When the reaction O-H* + Hf(OiPr)4 → O-Hf(OiPr)3* + iPrOH (Hf(OiPr)4 = tetraisopropoxohafnium) at a full inhibitor layer of (dimethylamino)trimethylsilane (bound by SiMe3(NMe2) + H* → SiC3H9* + C2H7N; 2.5 per nm²) on a-HfO2 (6.7 OH/nm²) (surface cell area 1.19 nm², p = 10 Pa) is calculated with transition-state theory on ωB97M-V//r2SCAN+rVV10 (remark: not checked against measurements; a surface atom is drawn up, over an unknown barrier; crowded by its periodic images; from a constrained structure, not a true saddle; one patch of a glass that a learned potential made; the top may be a constrained point on the way into the layer; with estimated vibrations), the Arrhenius activation energy of the reaction from the adsorbed state at 250 °C is 1.32 eV and the log10 of the surface reaction rate constant relative to the adsorbed state, k in s⁻¹, T = 250 °C is -1.0. When the reaction Ru(EtCp)2 → RuC14H17* + H* (Ru(EtCp)2 = bis(ethylcyclopentadienyl)ruthenium) at a full inhibitor layer of aniline (bound by aniline → C6H6N* + H*; 1.4 per nm²), less one molecule per cell, on dehydrated surface of amorphous SiO2 bearing strained, exposed Si centers and 1.4 free OH groups per square nanometer (1.45 nm² surface unit cell) is calculated with optB88-vdW//r2SCAN+rVV10 (remark: not checked against measurements; an unconfirmed saddle; one patch of a glass that a learned potential made; the slab has a lower form), the ETS relative to the separated reactants is -0.67 eV. When MoO2Cl2 adsorbed on a full inhibitor layer of (dimethylamino)trimethylsilane (bound by SiMe3(NMe2) → SiC5H14N* + ½ H2; 1.9 per nm²) on pristine Cu(110) (1.08 nm² surface unit cell) is calculated with r2SCAN+rVV10, the shortest adsorbate–surface O–Cu distance (O of the adsorbate, Cu of the surface) is 1.89 angstrom, the nearest-neighbor distance from the molecule's Mo to inhibitor C is 2.18 angstrom, the vertical distance of the precursor's Mo above the undisturbed layer's highest heavy atom is -1.2 angstrom and the Bader net charge of the adsorbate is -0.64 e. We ran transition-state theory on rev-vdW-DF2//r2SCAN+rVV10 on the reaction Mo(cht)(CO)3 → Mo(cht)(CO)2* + CO* (Mo(cht)(CO)3 = tricarbonyl(cycloheptatriene)molybdenum) at a full inhibitor layer of aniline (bound by aniline → C6H6N* + ½ H2; 2.7 per nm²) on pristine W(110) (surface cell area 1.48 nm², p = 10 Pa) (remark: not checked against measurements; from a constrained structure, not a true saddle; with estimated vibrations) and found that its Arrhenius activation energy of the reaction from the adsorbed state at 250 °C is 0.01 eV, its log10 of the surface reaction rate constant relative to the adsorbed state, k in s⁻¹, T = 250 °C is 9.6, its log10 of the back-reaction rate constant in s⁻¹ at 250 °C is 4.2 and its log₁₀ of the forward reaction rate per surface site (s⁻¹) at 250 °C, back reaction ignored is 1.1. We ran transition-state theory on optB88-vdW//r2SCAN+rVV10 on the reaction N-H* + Hf(OtBu)4 → N-Hf(OtBu)3* + tBuOH (Hf(OtBu)4 = tetrakis(tert-butoxo)hafnium) on TiN(111), with a full layer of NH in the places of the next N (1.47 nm² cell, gas at 10 Pa) (remark: r2SCAN+rVV10 missed its lab check on sticking probabilities; the saddle covers only part of the step) and found that its Arrhenius activation energy of the reaction from the adsorbed state at 250 °C is 0.83 eV, its log10 of the surface reaction rate constant relative to the adsorbed state, k in s⁻¹, T = 250 °C is 2.3, its log10 of the back-reaction rate constant in s⁻¹ at 250 °C is 9.7 and its log10 of the reaction probability at 250 °C is -6.3. We ran transition-state theory on r2SCAN+rVV10 on bis(ethylcyclopentadienyl)ruthenium adsorbed on a full inhibitor layer of acetone (bound by acetone → C3H5O* + ½ H2; 4.4 per nm²), less one molecule per cell, on pristine Ru(0001) (surface cell area 1.57 nm², p = 10 Pa) (remark: not checked against measurements; with estimated vibrations) and found that its log10 of the equilibrium fractional coverage by the intact molecule at 250 °C, ignoring reactions is -5.0.